First-principles data

| Formula | Symmetry | System | Theory | Remark | Result |
|---|---|---|---|---|---|
| initially bare TiN(100), then modified (N replaced by O: 5.6 per nm²) | - | recoil ejection of TiO2 from the surface, kick along the outward normal to the group TiO2 as a whole with ligands that it shared with its neighbours, which has 3 Ti-N and 8 O-Ti bonds to the surface and whose Ti lies 0.27 Å below the highest atom, 0.71 nm² cell at 0 K | r²SCAN | not checked against measurements | frozen-fragment dissociation energy for loss of neutral TiO2 16.50 eV |
| bare bixbyite In2O3(111) | - | Hf atom (in Cl3Hf; bonded to 3 Cl, and to 3 O of the surface) of reacted HfCl4 (split into Cl3Hf (on In and O) and Cl (on In)), coverage 0.56 per nm² | PBEsol ΔSCF on r2SCAN+rVV10 geometries | its lab check passed, but had no case like this; its calibration, in a metal, may not carry over; other products may be lower; less sure for a transition metal in a compound | Hf 4f7/2 binding energy (referenced to the vacuum level of the adsorbate-free surface, calibrated to one measured line) 21.78 eV |
| amorphous In-Ga-Zn-O (In:Ga:Zn = 1:4:1) | - | In atom (bonded to 5 O; to 4 O without the defect; 3.30 Å from the defect) at interstitial H (charge +1; as a hydroxyl; nearest metals Ga at 2.4 Å, Ga at 2.6 Å, In at 2.6 Å, Zn at 2.8 Å and In at 3.3 Å) | r²SCAN | such values missed their lab check, which had only other elements; a learned potential made the glass; includes a lasting rearrangement of the glass | ¹¹⁵In quadrupolar coupling constant C_Q -235 MHz; EFG asymmetry parameter η 0.14 |
| amorphous In-Ga-Zn-O (In:Ga:Zn = 5:1:6) | - | In atom (bonded to 5 O; 3.65 Å from the defect) at interstitial H (charge -1; as a hydroxyl; nearest metals In at 2.7 Å, Zn at 2.7 Å, Ga at 2.8 Å, Zn at 2.8 Å and Zn at 3.3 Å) | r²SCAN | such values missed their lab check, which had only other elements; a learned potential made the glass; it may ionize in a larger cell; metals trap two of the electrons, and in HSE06 such forms are almost never as stable as charge +1 | ¹¹⁵In quadrupolar coupling constant C_Q 282 MHz; EFG asymmetry parameter η 0.82 |
| rhombohedral LaAlO3 | - | Li_Al, under the most favourable growth conditions for the dopant, Δμ_Li = -2.47 eV and Δμ_Al = -7.22 eV relative to the elemental phases | r2SCAN with HSE06 band edges | not checked against measurements | E_form at the VBM (q = 0) 3.27 eV; E_form at the VBM (q = -2) 4.56 eV; formation energy with the Fermi level at midgap -0.76 eV |
| GaAs | - | C_i, charge +1, C2v symmetry, local vibrational mode: the 2nd highest of 2 | PBEsol at r2SCAN's lattice | - | harmonic vibrational frequency (64-site supercell, single k-point) 766 cm⁻¹ |
| gaseous SnCl2(NMe2) | - | name: dichloro(dimethylamido)tin | CCSD(T)//ωB97X-D3(BJ) | not checked against measurements | VIE 8.91 eV; VEA 2.59 eV; electron affinity (adiabatic) 3.20 eV; anion vertical electron detachment energy (VEDE) 3.83 eV |
| amorphous HfO2 with 6.7 OH per nm² | - | reaction O-H* + Si2Cl6 → O-Si(SiCl3)Cl2* + HCl (first ligand exchange; SiCl3 = trichlorosilyl), 1.19 nm² cell | r2SCAN+rVV10 | one patch of a glass that a learned potential made; other bonds change too; the saddle covers only part of the step; charges from the smooth valence density | net Bader charge of the reacting O at the TS -1.48 e; net Bader charge of the reacting H at the TS 0.68 e; net Bader charge of the reacting Si at the TS 2.17 e; net Bader charge of the reacting Cl at the TS -0.72 e |
| zero-bias junction of FE Hf0.5Zr0.5O2(001) (Pca2_1) with O-terminated IrO2(100) on both sides | - | 8 cation planes thick, ordered alloy, rutile IrO2 strained to fit the film, abrupt single-domain model, polarization counted from cubic fluorite, with 1/2 O added and 1/2 H added for each outermost cation at its top interface, at the top electrode | TASK on r2SCAN+rVV10 geometries | the same calculation in r2SCAN+rVV10 missed its lab check; sensitive to spin; includes any change in the interface's bonding | switching-induced shift of the electron injection barrier (P away from minus toward the electrode) 0.06 eV |
| Q³ α-cristobalite SiO2(101) surface (4.9 SiOH nm⁻²) | - | band of the O-H stretch of hydrogen-bonded OH bonded to Si (2 modes per cell) at the reacting site after the step O-MoCl4* + N2H4 → O-MoCl3(NHNH2)* + HCl (earlier: MoCl5 binds at O-H and loses Cl as HCl), simulation cell of 1.6 nm² | GGA-PBEsol | the product may have lower forms | average length of the bonds undergoing the stretching vibration 0.990 Å |
| amorphous In-Zn oxide (In:Zn = 1:1) | - | O atom (bonded to 2 In and 2 Zn; to 4 Zn without the defect; 1.55 Å from the defect) at an O vacancy with one H 4.2 Å away (charge +1; as H on metal; the missing O was bonded to 3 In and 1 Zn; the metals nearest to the vacant site are In at 2.0 Å, In at 2.3 Å, In at 2.5 Å, Zn at 2.6 Å and Zn at 2.6 Å) | r²SCAN | not checked against measurements; a learned potential made the glass; without the cell's charged background, about 0.2 eV higher per unit of positive charge; with the core hole its sign may differ | initial-state ΔBE(O 1s) vs. the O mean in the defect-free film 0.03 eV; initial-state contribution to the O 1s binding energy shift, referenced to the same atom with no defect present 0.11 eV |
| Ru2Al3 | I4/mmm | free-standing 1.86 nm thick (101) film, 31 atomic layers, both faces Al-terminated and cut 0.58 Å above the next Al layer | r²SCAN | this method missed its lab check on elements' work functions | electron work function 4.04 eV |
| (010) β-Ga2O3 hydroxylated to 5.8 bridging and 5.8 terminal OH/nm² | - | surface O atom (bonded to Ga, and to Hf of the adsorbate; 0.1 Å below the adsorbate-free surface's top heavy atom) beside reacted HfCp(NMe2)3 (turned into C11H25HfN3 (with H2 from the slab, on O)), surface concentration Γ = 0.73 nm⁻² | r2SCAN on r2SCAN+rVV10 geometries | other products may be lower | ground-state Bader charge of O -1.26 e; Bader charge on core-ionised O, counting the hole's positive charge -0.76 e |
| SiH2F2/HfSi(210) adsorption system (Si-terminated surface, crystal axes chosen so that b < c < a) | - | - | r2SCAN+rVV10//rev-vdW-DF2 | the same calculation in rev-vdW-DF2 missed its lab check; some starts fell apart, so it may be short-lived | binding energy to the surface (negative if bound) -1.51 eV; formation energy referenced to gas-phase HF, SiH4 and H2 -4.12 eV |
| Sb solute at the Σ19 (116)/[1-10] symmetrical tilt grain boundary of bcc Mo | - | 1 solute atom per 0.61 nm² | RPBE | only its sign in r2SCAN was checked against measurements | Rice-Wang embrittlement energy per solute atom, signed negative for embrittlers and positive for cohesion enhancers, solute not redistributed after cleavage -1.28 eV |
| Si(OSiH3)(SiH3)2-H cluster (model of silicon's native oxide) with its Si-H bond oxidized by ClO⁻ in water | - | 1 M etchant, +3 explicit H2O, multi-step oxidation | r2SCAN-D4/SMD//B3LYP-D4 | this method missed its lab check; no saddle was found, so a constrained structure stands in for it; in ωB97M-V/SMD it lies below a neighboring minimum, so is no barrier from that side | first transition-state free energy referenced to the reactants at infinite separation (silicon–oxygen bond formation, 25 °C) 24.6 kJ mol⁻¹ |